First-principles data

When the transition state for the gas-phase protolysis reaction Ta(CH3O)3F2 + CH3OH → Ta(CH3O)4F + HF (on the singlet potential energy surface) is calculated with ωB97X-D3(BJ), the Ta-F distance (breaking bond) is 2.87 Å, the Ta-F Mayer bond order (breaking bond) is 0.15, the H-O distance (breaking bond) is 1.55 Å, the H-O Mayer bond order (breaking bond) is 0.15, the Ta-O distance (forming bond) is 2.00 Å and the Ta-O Mayer bond order (forming bond) is 0.81.